Simulation summary

Crystal	System	Theory	Remark	Result
dissociation of adsorbed HCl into Cl and H on the mixed Al/Rh-terminated (110) surface of RhAl at an O precoverage of 8.9 per nm²	1.01 nm² surface supercell	harmonic transition-state theory on optB88-vdW//rev-vdW-DF2	the same calculation in rev-vdW-DF2 missed its lab check on clean surfaces' barriers; the surface itself rearranges; an adsorbed state may be short-lived; only a state on top of the layer, and a chemisorbed one may have been missed; the saddle has no imaginary mode on a rigid slab; may include a further rebuilding of the surface	log10 of the forward rate constant in s⁻¹ at 200 °C 12.0; log10 of the forward rate constant in s⁻¹ at 300 °C 12.0; log10 of the forward rate constant in s⁻¹ at 400 °C 12.0
the reaction Ni(dmap)2* → Ni(CH3N(CH3)CH2C(CH3)O)(dmap)* + H* on Ni/Si-terminated NiSi(111) precovered with 5.2 Cl per nm²	1.54 nm² cell, dmap: 1-dimethylamino-2-propoxide	harmonic transition-state theory on optB88-vdW//rev-vdW-DF2	the same calculation in rev-vdW-DF2 missed its lab check on clean surfaces' barriers; the layer rearranges into a higher form than its reference, and a lower one may exist; the search may have missed a lower arrangement of the layer; may be too fast, as any rise to the separated fragments isn't counted	log10 of the forward rate constant in s⁻¹ at 200 °C -1.4; log10 of the forward rate constant in s⁻¹ at 300 °C 1.2; log10 of the forward rate constant in s⁻¹ at 400 °C 3.1; log10 of the reactive sticking probability at 300 °C, assuming no blocking by the layer 0.0
the reaction RuO4* → RuO3* + O* on Ru/Si-terminated CsCl-type RuSi(110) precovered with 4.1 I per nm²	0.97 nm² cell	harmonic transition-state theory on rev-vdW-DF2	this method missed its lab check on clean surfaces' barriers; the surface itself rearranges; the layer rearranges into a higher form than its reference, and a lower one may exist; an earlier saddle may be higher; may be too fast, as any rise to the separated fragments isn't counted	log10 of the forward rate constant in s⁻¹ at 200 °C 12.5; log10 of the forward rate constant in s⁻¹ at 300 °C 12.6; log10 of the forward rate constant in s⁻¹ at 400 °C 12.6; log10 of the reactive sticking probability at 300 °C, assuming no blocking by the layer 0.0
CH<sub>2</sub>NH* dissociation into CH<sub>2</sub>* and NH* on the Al/Ru-terminated RuAl(110) surface	-	harmonic transition-state theory on rev-vdW-DF2	this method missed its lab check on barriers	log10 of the forward rate constant in s⁻¹ at 200 °C 1.3; log10 of the forward rate constant in s⁻¹ at 300 °C 3.4; log10 of the forward rate constant in s⁻¹ at 400 °C 5.0; log10 of the reverse rate coefficient in s⁻¹ per surface site at 300 °C, for unit coverages of the reacting species -1.0; log10 of the reactive sticking coefficient at 300 °C 0.0
reaction Pt(CH2)(CH3)2(Cp)* → Pt(CH3)2(Cp)* + CH2* on Pt(111)	-	harmonic transition-state theory on r²SCAN+rVV10//rev-vdW-DF2	the same calculation in rev-vdW-DF2 missed its lab check on barriers; an adsorbate's ring lies on the surface, and has nearly left its metal	log10 of the forward rate constant in s⁻¹ at 200 °C 10.9; log10 of the forward rate constant in s⁻¹ at 300 °C 11.3; log10 of the forward rate constant in s⁻¹ at 400 °C 11.5; log10 of the reverse rate coefficient in s⁻¹ per surface site at 300 °C, for unit coverages of the reacting species 5.7
HCOOH* → HCOO* + H* on Mo(110) already carrying 1.7 × 10¹⁴ C<sub>6</sub>H<sub>6</sub>/cm²	1.75 nm² surface supercell	harmonic transition-state theory on RPBE//rev-vdW-DF2	-	log10 of the forward rate constant in s⁻¹ at 200 °C 9.0; log10 of the forward rate constant in s⁻¹ at 300 °C 9.7; log10 of the forward rate constant in s⁻¹ at 400 °C 10.2; log10 of the reverse rate coefficient in s⁻¹ per surface site at 300 °C, for unit coverages of the reacting species 0.5
reaction Ir(C2H4)2(Cp)* → Ir(C2H4)2* + (Cp)* on Ir(111) precovered with 7.4 O per nm²	1.61 nm² surface supercell	harmonic transition-state theory on optB88-vdW//rev-vdW-DF2	the same calculation in rev-vdW-DF2 missed its lab check on clean surfaces' barriers; the barrier may be far too high, as the path may not begin at the reactant's lowest pose; DFT didn't follow the whole path; may be too fast, as any rise to the separated fragments isn't counted	log10 of the forward rate constant in s⁻¹ at 200 °C -2.9; log10 of the forward rate constant in s⁻¹ at 300 °C -0.1; log10 of the forward rate constant in s⁻¹ at 400 °C 1.9
reaction Ru(C6H6)(chd)* → Ru(cyclo[CH2CHCHCHCHCH])(C6H6)* + H* on Ru(10-15) precovered with 5.9 NH per nm²	1.69 nm² cell, chd: 1,3-cyclohexadiene	harmonic transition-state theory on RPBE//rev-vdW-DF2	the layer rearranges into a higher form than its reference, and a lower one may exist; the barrier may be far too high, as the path may not begin at the reactant's lowest pose; the search may have missed a lower arrangement of the layer; DFT didn't follow the whole path; may be too fast, as any rise to the separated fragments isn't counted; the reactant is unbound in this method, so this means little	log10 of the forward rate constant in s⁻¹ at 200 °C -1.1; log10 of the forward rate constant in s⁻¹ at 300 °C 1.3; log10 of the forward rate constant in s⁻¹ at 400 °C 2.9
reaction Rh(acac)(cod)* → Rh(CH3C(O)CHC(CH2)O)(cod)* + H* on Rh(211) precovered with 11.2 B per nm²	1.78 nm² cell, acac: acetylacetonate, cod: 1,5-cyclooctadiene	harmonic transition-state theory on r²SCAN+rVV10//rev-vdW-DF2	the same calculation in rev-vdW-DF2 missed its lab check on clean surfaces' barriers; the surface itself rearranges; the slab's lower magnetic state isn't used; may be too fast, as any rise to the separated fragments isn't counted	log10 of the forward rate constant in s⁻¹ at 200 °C 8.3; log10 of the forward rate constant in s⁻¹ at 300 °C 9.1; log10 of the forward rate constant in s⁻¹ at 400 °C 9.6; log10 of the reactive sticking coefficient at 300 °C 0.0
NH(a) → H(a) + N(a) dissociation step on the Al-terminated NiAl(100) facet	-	harmonic transition-state theory on optB88-vdW//rev-vdW-DF2	the same calculation in rev-vdW-DF2 missed its lab check on barriers	log10 of the forward rate constant in s⁻¹ at 200 °C -2.6; log10 of the forward rate constant in s⁻¹ at 300 °C 0.3; log10 of the forward rate constant in s⁻¹ at 400 °C 2.2; log10 of the reverse rate coefficient in s⁻¹ per surface site at 300 °C, for unit coverages of the reacting species -3.5
reaction SiH<sub>3</sub>Cl* → SiH<sub>2</sub>Cl* + H* on Si-terminated PtSi(011) (axes b < a < c) precovered with 6.3 Cl per nm²	1.58 nm² surface supercell	harmonic transition-state theory on rev-vdW-DF2	this method missed its lab check on clean surfaces' barriers	log10 of the forward rate constant in s⁻¹ at 200 °C 4.1; log10 of the forward rate constant in s⁻¹ at 300 °C 5.3; log10 of the forward rate constant in s⁻¹ at 400 °C 6.2; log10 of the reactive sticking probability at 300 °C, assuming no blocking by the layer -8.3
dissociation step c-CH(O)CHCHCHCH(ad) → c-C5H5(ad) + O(ad) on copper (111)	-	harmonic transition-state theory on rev-vdW-DF2	this method missed its lab check on barriers	log10 of the forward rate constant in s⁻¹ at 200 °C 9.1; log10 of the forward rate constant in s⁻¹ at 300 °C 9.9; log10 of the forward rate constant in s⁻¹ at 400 °C 10.4; log10 of the reverse rate coefficient in s⁻¹ per surface site at 300 °C, for unit coverages of the reacting species 3.7
adsorbed Al(C<sub>2</sub>H<sub>5</sub>)Cl splitting into adsorbed AlCl and C<sub>2</sub>H<sub>5</sub> on θ-CuAl<sub>2</sub>(101) (Al/Cu-terminated)	-	harmonic transition-state theory on r²SCAN+rVV10//rev-vdW-DF2	the same calculation in rev-vdW-DF2 missed its lab check on barriers	log10 of the forward rate constant in s⁻¹ at 200 °C 6.0; log10 of the forward rate constant in s⁻¹ at 300 °C 7.1; log10 of the forward rate constant in s⁻¹ at 400 °C 7.9; log10 of the reverse rate coefficient in s⁻¹ per surface site at 300 °C, for unit coverages of the reacting species 6.5
surface reaction CH<sub>3</sub>CN(ads) → CH<sub>2</sub>CN(ads) + H(ads) on CoAl(110) (Al/Co termination, Al precoverage 14.3 nm⁻²)	0.91 nm² surface supercell	harmonic transition-state theory on r²SCAN+rVV10//rev-vdW-DF2	the same calculation in rev-vdW-DF2 missed its lab check on clean surfaces' barriers; the slab's lower magnetic state isn't used	log10 of the forward rate constant in s⁻¹ at 200 °C 2.5; log10 of the forward rate constant in s⁻¹ at 300 °C 4.2; log10 of the forward rate constant in s⁻¹ at 400 °C 5.5; log10 of the reverse rate coefficient in s⁻¹ per surface site at 300 °C, for unit coverages of the reacting species 0.1; log10 of the reactive sticking coefficient at 300 °C -0.3
the reaction SiH2I2* → SiH2I* + I* on Si-terminated NbSi2(10-12) precovered with 16.3 F per nm²	1.53 nm² cell	harmonic transition-state theory on r²SCAN+rVV10//rev-vdW-DF2	the same calculation in rev-vdW-DF2 missed its lab check on clean surfaces' barriers; the surface itself rearranges; it may split as it lands; the layer has a lower arrangement that the search missed; the layer rearranges into a higher form than its reference, and a lower one may exist; may include a further rebuilding of the surface; only an estimate, as no saddle converged	log10 of the forward rate constant in s⁻¹ at 200 °C -12.6; log10 of the forward rate constant in s⁻¹ at 300 °C -8.1; log10 of the forward rate constant in s⁻¹ at 400 °C -4.9
the reaction MoN(PF3)3* → MoN(PF3)2* + PF3* on Mo/N-terminated β-Mo2N(001)	-	harmonic transition-state theory on optB88-vdW//rev-vdW-DF2	the same calculation in rev-vdW-DF2 missed its lab check on barriers; the program warned about an electronic state	log10 of the forward rate constant in s⁻¹ at 200 °C 6.8; log10 of the forward rate constant in s⁻¹ at 300 °C 8.1; log10 of the forward rate constant in s⁻¹ at 400 °C 8.9
SiCl<sub>3</sub>CH<sub>3</sub>* → CH<sub>3</sub>* + SiCl<sub>3</sub>* on Si-terminated Mo<sub>5</sub>Si<sub>3</sub>(110)	-	harmonic transition-state theory on RPBE//rev-vdW-DF2	a lower path, on which other bonds change too, may exist; only an estimate, as no saddle converged; the reactant is unbound in this method, so this means little	log10 of the forward rate constant in s⁻¹ at 200 °C -7.3; log10 of the forward rate constant in s⁻¹ at 300 °C -3.9; log10 of the forward rate constant in s⁻¹ at 400 °C -1.5
reaction Ti(N(CH3)2)2Cl2* → Ti(CH3NCH2)(N(CH3)2)Cl2* + H* on Si-terminated C54-TiSi2(111) precovered with 8.8 Cl per nm²	1.36 nm² surface supercell	harmonic transition-state theory on rev-vdW-DF2	this method missed its lab check on clean surfaces' barriers; the surface itself rearranges; the layer rearranges into a lower form than its reference; the barrier may be too high, as the path starts above the reactants' lowest state; counts from the reactant's rearranged layer; the top may be too high, as its layer is in a higher form than the reactant's; the search may have missed a lower arrangement of the layer; may include a further rebuilding of the surface; may be too fast, as any rise to the separated fragments isn't counted	log10 of the forward rate constant in s⁻¹ at 200 °C -1.9; log10 of the forward rate constant in s⁻¹ at 300 °C 0.5; log10 of the forward rate constant in s⁻¹ at 400 °C 2.3
reaction Al(acac)I2* → AlI2* + acac* on Al/Cu-terminated η2-CuAl(001) (axes b < c < a)	acac: acetylacetonate	harmonic transition-state theory on RPBE//rev-vdW-DF2	-	log10 of the forward rate constant in s⁻¹ at 200 °C 11.8; log10 of the forward rate constant in s⁻¹ at 300 °C 12.4; log10 of the forward rate constant in s⁻¹ at 400 °C 12.9; log10 of the reverse rate coefficient in s⁻¹ per surface site at 300 °C, for unit coverages of the reacting species 9.7; log10 of the reactive sticking coefficient at 300 °C -4.4
the reaction Hf(NH3)CpCl2* → Hf(NH2)CpCl2* + H* on Hf/N-terminated HfN(100)	-	harmonic transition-state theory on rev-vdW-DF2	this method missed its lab check on barriers; the barrier may be too low, as DFT didn't follow the whole path	log10 of the forward rate constant in s⁻¹ at 200 °C 7.6; log10 of the forward rate constant in s⁻¹ at 300 °C 8.5; log10 of the forward rate constant in s⁻¹ at 400 °C 9.2; log10 of the reverse rate coefficient in s⁻¹ per surface site at 300 °C, for unit coverages of the reacting species -7.8
elementary step CH<sub>3</sub>CH(CH<sub>3</sub>)NCHCH<sub>3</sub>* → CH<sub>3</sub>CH(CH<sub>3</sub>)NCCH<sub>3</sub>* + H* at the Co/Si-terminated (110) surface of CoSi<sub>2</sub>	-	harmonic transition-state theory on RPBE//rev-vdW-DF2	-	log10 of the forward rate constant in s⁻¹ at 200 °C 8.4; log10 of the forward rate constant in s⁻¹ at 300 °C 9.3; log10 of the forward rate constant in s⁻¹ at 400 °C 9.9; log10 of the reverse rate coefficient in s⁻¹ per surface site at 300 °C, for unit coverages of the reacting species 8.6; log10 of the reactive sticking coefficient at 300 °C -6.1
surface reaction SiHCl<sub>3</sub>_ad → SiCl<sub>3</sub>_ad + H_ad on Si-terminated WSi<sub>2</sub>(112) (tetragonal phase) in the presence of 8.0 coadsorbed Cl per nm²	1.24 nm² surface supercell	harmonic transition-state theory on rev-vdW-DF2	this method missed its lab check on clean surfaces' barriers; the surface itself rearranges; the layer rearranges into a lower form than its reference; counts from the reactant's rearranged layer; the top may be too high, as its layer is in a higher form than the reactant's; may include a further rebuilding of the surface; may be too fast, as any rise to the separated fragments isn't counted	log10 of the forward rate constant in s⁻¹ at 200 °C -18.5; log10 of the forward rate constant in s⁻¹ at 300 °C -13.2; log10 of the forward rate constant in s⁻¹ at 400 °C -9.5
SiH<sub>3</sub>SiH<sub>2</sub>SiH<sub>2</sub>* → SiH<sub>2</sub>SiH<sub>2</sub>* + SiH<sub>3</sub>* on the Si-terminated HfSi(210) surface (b < c < a)	-	harmonic transition-state theory on optB88-vdW//rev-vdW-DF2	the same calculation in rev-vdW-DF2 missed its lab check on barriers; an adsorbate has partly split; no saddle was found on the path	log10 of the forward rate constant in s⁻¹ at 200 °C 8.5; log10 of the forward rate constant in s⁻¹ at 300 °C 9.5; log10 of the forward rate constant in s⁻¹ at 400 °C 10.1
Co(CH<sub>2</sub>CHCH<sub>2</sub>)(CO)<sub>3</sub>* ⟶ Co(CH<sub>2</sub>CHCH<sub>2</sub>)(CO)<sub>2</sub>* + CO* on Co/Si-terminated CoSi(100) with an I areal density of 5.1 atoms per nm²	1.56 nm² surface supercell	harmonic transition-state theory on rev-vdW-DF2	this method missed its lab check on clean surfaces' barriers; may be too fast, as any rise to the separated fragments isn't counted	log10 of the forward rate constant in s⁻¹ at 200 °C -7.8; log10 of the forward rate constant in s⁻¹ at 300 °C -4.6; log10 of the forward rate constant in s⁻¹ at 400 °C -2.4; log10 of the reactive sticking probability at 300 °C, assuming no blocking by the layer -18.8
HCHO–H bond-breaking step CH<sub>3</sub>O* → HCHO* + H* on Al-terminated D023-ZrAl<sub>3</sub>(110)	-	harmonic transition-state theory on RPBE//rev-vdW-DF2	-	log10 of the forward rate constant in s⁻¹ at 200 °C -7.8; log10 of the forward rate constant in s⁻¹ at 300 °C -4.3; log10 of the forward rate constant in s⁻¹ at 400 °C -1.8; log10 of the reverse rate coefficient in s⁻¹ per surface site at 300 °C, for unit coverages of the reacting species 2.1
reaction NiCp(NO)* → Ni(NO)* + (Cp)* on Ni-terminated δ-Ni2Si(100) (axes b < a < c) precovered with 4.8 I per nm²	1.05 nm² surface supercell	harmonic transition-state theory on rev-vdW-DF2	this method missed its lab check on clean surfaces' barriers; the saddle has no imaginary mode on a rigid slab; may be too fast, as any rise to the separated fragments isn't counted	log10 of the forward rate constant in s⁻¹ at 200 °C 2.8; log10 of the forward rate constant in s⁻¹ at 300 °C 4.5; log10 of the forward rate constant in s⁻¹ at 400 °C 5.7; log10 of the reactive sticking probability at 300 °C, assuming no blocking by the layer -1.0
dissociation of one CH<sub>3</sub>CH(CH<sub>2</sub>)CH<sub>3</sub> ligand from adsorbed Al(CH<sub>3</sub>CH(CH<sub>2</sub>)CH<sub>3</sub>)3, giving Al(CH<sub>3</sub>CH(CH<sub>2</sub>)CH<sub>3</sub>)2* and CH<sub>3</sub>CH(CH<sub>2</sub>)CH<sub>3</sub>*, on Al/Sc-terminated Al<sub>3</sub>Sc(111) at a Br precoverage of 6.9 nm⁻²	2.03 nm² surface supercell	harmonic transition-state theory on RPBE//rev-vdW-DF2	may be too fast, as any rise to the separated fragments isn't counted; the reactant is unbound in this method, so this means little	log10 of the forward rate constant in s⁻¹ at 200 °C -6.5; log10 of the forward rate constant in s⁻¹ at 300 °C -3.4; log10 of the forward rate constant in s⁻¹ at 400 °C -1.2
surface reaction CHCHCCH* → CHCCH* + CH* on tetragonal MoSi<sub>2</sub>(110) (Mo/Si termination)	-	harmonic transition-state theory on optB88-vdW//rev-vdW-DF2	the same calculation in rev-vdW-DF2 missed its lab check on barriers	log10 of the forward rate constant in s⁻¹ at 200 °C -1.9; log10 of the forward rate constant in s⁻¹ at 300 °C 0.8; log10 of the forward rate constant in s⁻¹ at 400 °C 2.8; log10 of the reverse rate coefficient in s⁻¹ per surface site at 300 °C, for unit coverages of the reacting species -3.9
MoO<sub>2</sub>Br<sub>2</sub>* ⟶ MoO<sub>2</sub>Br* + Br* on a 7.4 nm⁻² Br-precovered, Si-terminated Mo<sub>3</sub>Si(110) surface	1.35 nm² surface supercell	harmonic transition-state theory on optB88-vdW//rev-vdW-DF2	the same calculation in rev-vdW-DF2 missed its lab check on clean surfaces' barriers; only an estimate, as no saddle converged; may be too fast, as any rise to the separated fragments isn't counted	log10 of the forward rate constant in s⁻¹ at 200 °C -7.7; log10 of the forward rate constant in s⁻¹ at 300 °C -4.6; log10 of the forward rate constant in s⁻¹ at 400 °C -2.4; log10 of the reactive sticking probability at 300 °C, assuming no blocking by the layer -17.5